compound & symmetry & case & theory & remark & result \\
\hline
gaseous InCl(OH)2 & - & name: chlorodihydroxoindium & binary-encounter-Bethe (BEB) theory on G0W0 levels//ωB97X-D3(BJ) & not checked against measurements & energy of the electron-impact ionisation cross-section maximum 86 eV \\
reaction Co(EtCp)2* → Co(EtCp)* + (EtCp)* on Si-terminated CoSi2(111) precovered with 8.1 H per nm² & - & 1.49 nm² cell & RPBE//rev-vdW-DF2 & the layer has a lower arrangement that the search missed; the saddle is mainly another motion than the bond's breaking; it binds differently on the clean surface; the clean surface's value is doubtful & E$_{TS}$(covered) − E$_{TS}$(clean), both relative to the gas phase -0.02 eV \\
gallium zinc oxide (amorphous, 2 Ga per 1 Zn) & - & O atom (of a hydroxyl; neighbours Ga at 1.91 Å (which has 3 O), Zn at 1.98 Å (4 O); H at 0.966 Å; 0.97 Å from the defect) at interstitial H (charge -1; as a hydroxyl; nearest metals Zn at 2.3 Å, Ga at 2.5 Å, Ga at 3.1 Å, Zn at 3.4 Å and Ga at 3.4 Å) & LAK ΔSCF on r2SCAN geometries & a learned potential made the glass; metals trap two of the electrons; without the cell's charged background, about 0.2 eV higher per unit of positive charge & O 1s binding energy relative to the average for oxygen in the defect-free film 0.43 eV \\
reaction [Ru(NO$_3$)(H$_2$O)$_5$]⁺ + NO$_3$⁻ ⇌ [Ru(NO$_3$)$_2$(H$_2$O)$_4$] + H$_2$O in water & - & ligand, in any protonation state: nitrate & PBE0-D3(BJ)/SMD//B3LYP-D4 with no outer waters & the same calculation in ωB97M-V/SMD missed its lab check; the method's mean absolute error on like measurements is 10.0 log units & log₁₀ K$_{bind}$ (25 °C) 2.6 \\
α-quartz SiO2(0001) with 9.7 geminal silanols per nm², after adding 5.6 HF per nm² & - & one impact of a neutral 25 eV Ar atom, incident along the normal, aimed at a point 0.1 Å from the highest Si atom, on a line that passes 0.63 Å from O 3.1 Å above the top and 0.63 Å from H 2.6 Å above the top, slab at 0 K, depths below the host's highest atom, negative above it & r2SCAN molecular dynamics & the total energy wasn't well conserved; one trajectory, not a mean & lattice kinetic energy of the slab at time 53.3 fs 11.75 eV; lattice kinetic energy of the slab at time 121.3 fs 11.26 eV; lattice kinetic energy of the slab at time 207.9 fs 9.46 eV; lattice kinetic energy of the slab at time 294.7 fs 7.13 eV; lattice kinetic energy of the slab at time 412 fs 4.69 eV \\
the reactant complex of the gas-phase protolysis AlH(CH3)2 + (CH3)3CNH2 → Al((CH3)3CNH)(CH3)2 + H2 & - & singlet & PBE0-D3(BJ)//ωB97X-D3(BJ) & not checked against measurements & ΔH_298 with respect to the isolated reactants -119.0 kJ/mol \\
adsorbate-free Ge(100) with tilted dimers in a p(2×2) arrangement & - & band of the antisymmetric N-C stretch of CH3 bonded to N (one mode per cell) at the reacting site after the step SiMe3(NMe2) → SiMe3* + NMe2*, 1.3 nm² cell & PBEsol & not checked against measurements; the product may have lower forms; rough, from few k-points & sum of the two in-plane components of the infrared intensity per cell 180 km/mol \\
Si(111), with one OH on each top Si atom & - & band of the torsion of OH bonded to Si (the higher in wavenumber of 2 such; one mode per cell) at the reacting site after the step O-H* + MoO2Cl2 → O-MoO2Cl* + HCl, 1.2 nm² cell & r2SCAN+rVV10 & an idealized termination; the product may have lower forms & wave number (harmonic) 496 1/cm; harmonic wavenumber ν̃ of the deuterated analogue (D instead of H) 366 1/cm \\
Cd(OH)(H$_2$O)$_2$–TeH + H2O (aqueous Cd–Te cleavage, CdTe cluster model) & - & 3 further explicit waters, in pure water, hydrolysis & r2SCAN-D4/SMD//B3LYP-D4 & this method missed its lab check; the change with temperature is unreliable; the metal has fewer neighbors than in many solids, so may react far more easily than its film; the metal may hold too few waters; ωB97M-V's barriers on metals are below measured ones & base-10 logarithm of the per-bond Eyring rate (s⁻¹) in neat water at 80 °C 3.7; base-10 logarithm of the per-bond Eyring rate (s⁻¹) in neat water at 160 °C 4.2 \\
gaseous RuH2(CO) & - & name: carbonyldihydridoruthenium & binary-encounter-Bethe (BEB) theory on G0W0 levels//ωB97X-D3(BJ) & not checked against measurements & σ$_{ion}$ (total, electron impact, 70 eV) 11.0 Å²; σ$_{ion}$ (total, electron impact, 100 eV) 10.8 Å²; σ$_{ion}$ (total, electron impact, 200 eV) 8.76 Å²; σ$_{ion}$ (total, electron impact, 500 eV) 5.27 Å²; σ$_{ion}$ (total, electron impact, 1000 eV) 3.23 Å² \\
cubic gallium phosphide & - & Mn replacing Ga (Mn$_\text{Ga}$), charge 0, spin 2, about C3v symmetry, nucleus: P with 4 Ga at 2.36 Å, 5.98 Å from the atom with the most spin, mean of 3 alike & PBEsol on HSE06 geometries & the isotropic part lacks core polarization; in a test radical the isotropic part was over 25% off the all-electron value & ³¹P isotropic hyperfine interaction a$_{iso}$ 3.04 MHz; ³¹P anisotropic hyperfine coupling constant b (A∥ = a + 2b) -1.38 MHz \\
rutile titanium dioxide & - & Tc replacing Ti (Tc$_\text{Ti}$), charge -1, spin 1, about D2h symmetry & PBEsol on HSE06 geometries & - & summed spin population Σρ(O) 0.40 electrons; summed spin population Σρ(Tc) 1.47 electrons; summed spin population Σρ(Ti) 0.13 electrons \\
gas-phase protolysis ScCp2Cl + CH3OH → Sc(CH3O)CpCl + CpH & - & - & ωB97M-V//ωB97X-D3(BJ) & this method missed its lab check on transition metals' reaction enthalpies & ΔH of reaction at 298 K 31.6 kJ/mol; molar Gibbs energy change on reaction at 100 °C and a pressure of 1 bar 23.8 kJ/mol; molar Gibbs energy change on reaction at 200 °C and a pressure of 1 bar 22.5 kJ/mol; molar Gibbs energy change on reaction at 300 °C and a pressure of 1 bar 21.3 kJ/mol; molar Gibbs energy change on reaction at 400 °C and a pressure of 1 bar 20.3 kJ/mol \\
SiH(NMe2)3 adsorbed on bare InP(110) & - & coverage 0.68 per nm², intact & r2SCAN+rVV10 & this method missed its lab check & E$_{ads}$ (negative for stable adsorption) -1.13 eV \\
ZnEt2 adsorbed on bare amorphous Al2O3 & - & coverage 0.90 per nm², intact & HSE06-D3//r2SCAN+rVV10 & not checked against measurements; one small patch, and a learned potential made the glass; at best metastable, as a reacted form is lower in r2SCAN+rVV10; a bond of the surface opens & E$_{ads}$ (negative for stable adsorption) -1.52 eV \\
ferroelectric orthorhombic hafnium oxide & - & C replacing O (C$_\text{O}$), on the O site with 3 Hf neighbours at a mean 2.10 Å, net spin 1 μB at charge +1 and 0 μB at charge 0, in a metastable form at charge +1 & HISS & such barriers missed their lab check, and real ones can be far lower & ΔE$_b$ for electron capture, q = +1 (classical, from potential energy curves along the configuration coordinate) 1.16 eV; Marcus barrier for electron capture in charge state +1 0.86 eV; Marcus-theory energy barrier to hole capture, initial charge 0 1.30 eV \\
ditantalum nitride & P$\bar{3}$m1 & F randomly substituted for N, 12.1 per 100 lattice sites, or 36% of the N sites & PBEsol & the lattice partly rebuilt itself on relaxing; a cell changed shape, which a film might not allow & Fermi-level DOS per atom 0.49 states/(eV atom) \\
indium zinc oxide (amorphous, 5 In per 1 Zn) & - & O atom (bonded to 2 In and 2 Zn; 2.86 Å from the defect) at an O vacancy holding one H (charge +1; as H on metal; the missing O was bonded to 1 In and 2 Zn; nearest metals Zn at 1.8 Å, Zn at 1.9 Å, In at 2.0 Å, In at 3.2 Å and In at 3.7 Å) & r2SCAN & such values missed their lab check; a learned potential made the glass & nuclear quadrupole coupling constant C_Q of ¹⁷O 2.82 MHz; EFG tensor asymmetry 0.32 \\
Nb-alloyed KTaO$_3$ perovskite with 6 Nb on the Ta sublattice per 8 formula units & - & one quasi-random cell, stress-free, space group Cm, pseudocubic axes a ≤ b ≤ c & r2SCAN+rVV10 & not checked against measurements; one mode may be slightly unstable & lattice parameter a 3.996 Å; cell length b 3.996 Å; c 4.004 Å; V per formula unit 63.96 Å³; mean interoctahedral B–X–B bond angle 173.2 deg; greatest deviation of any interaxial angle from 90° 0.1 deg \\
wurtzite aluminum nitride & - & O replacing N (O$_\text{N}$), charge -1, Cs symmetry, atom: the defect's O, with 3 Al as neighbours & r2SCAN & - & highest single-atom vibrational wavenumber with all other atoms frozen 700 1/cm; Einstein wavenumber along the intermediate principal axis (all other atoms fixed) 549 1/cm; Einstein wavenumber along the softest principal axis (all other atoms fixed) 328 1/cm \\
SiO2 on the polar faces of GaN & - & O atom (bonded to 1 Si at 1.60 Å and 1 Ga at 1.80 Å with an angle of 118°; 5.2 Å from the defect's centre; 1.1 Å into the amorphous SiO2 from the interface at the Ga face (0001) of GaN) at an O vacancy with added H (charge -1; 0.9 Å into the amorphous SiO2 from the interface at the Ga face (0001) of GaN) in a stack & HSE06 ΔSCF & atoms' shifts narrowly missed their lab check; one small model of the interface; atoms move off their sites & E$_B$(O 1s, with defect) − E$_B$(O 1s, same atom without defect) -0.35 eV \\
bare GaN(10-10) & - & ordered monolayer of the sulfonic acid C10H5F17O3S (R-SO3H → RSO3* + H*, R = 1H,1H,2H,2H-perfluorodecyl, H* on a surface anion), 2.43 molecules per nm², 2 per cell & rev-vdW-DF2 & not checked against measurements & ΔE$_{rxn}$ per molecule (vs uncoated surface + gas, negative if favourable) -4.39 eV; ΔE$_{rxn}$ per unit area (vs uncoated surface + gas, negative if exothermic) -10.7 eV/nm² \\
monoclinic HfO2(001) on amorphous SiO2 & - & Hf atom (bonded to 6 O at 2.02 to 2.64 Å and 1 Si at 2.69 Å; 1.9 Å from the defect's centre; 1.1 Å into the monoclinic HfO2 from the interface) at an O vacancy (charge -1; spin moment 1 μB; 0.6 Å into the amorphous SiO2 from the interface) in a stack & HSE06 & one small model of the interface & IAO partial charge on Hf in the ground state 1.07 e \\
bilayer of GaSe-type GaInS2 (S-In-Ga-S from the bottom) on GaSe in AbbA CaaC stacking & - & sites lettered from the bottom, anions in capitals, strained to a common lattice & rev-vdW-DF2 with spin-orbit coupling & not checked against measurements & highest valence-band energy minus the top-side vacuum energy, at 0.18 of the way from the Γ point to the K point -5.625 eV; VBM weight on layer 1 from the bottom 80 %; VBM weight on layer 2 from the bottom 20 %; energy of the conduction band bottom at the zone centre with the top-side vacuum level set to zero -4.602 eV; projected weight of the lowest-energy conduction band state on layer 1 from the bottom 13 %; projected weight of the lowest-energy conduction band state on layer 2 from the bottom 87 % \\